Simulation summary

| Compound | Space group | System | Functional | Calculated E_gap [eV] |
|---|---|---|---|---|
| Cs2Sr2PBi | P4mm | +3% biaxial strain in the (100) plane | LDA (VWN) | 0.56 |